We ran DFT-PBEsol on HfSnO4 (Cmmm) and found that its lattice constant a is 6.772 Å, its b-axis lattice constant is 6.824 Å and its cell length c is 3.197 Å.